Calculated properties

At the DFT-PBEsol level, SnGeC (P3m1, #156) shows a formation energy of 1.06 eV atom⁻¹.

According to rMS-RPBEl, CdZn4S2Te3 (R3m, #160) has a formation energy of -0.48 eV atom⁻¹.

According to DFT-r2SCAN, CaPtAl3 (I4mm) has a formation energy of -0.75 eV atom⁻¹.

At the PET-OMat-S (machine-learned potential) level, MgHfPtZn (F-43m, #216) shows a formation energy of -0.65 eV atom⁻¹.